Calculated properties

Compound, Space group, System, Theory, Remark, Electron affinity [eV]
(100) In3Al2Sb5 surface, "I-4m2, No. 119", 4.5 Å thick layer, HSE06, -, 3.61
(100) beta-RbCrCl3 surface, -, 18.0 Å thick layer, PBEsol, not the ground state, 3.06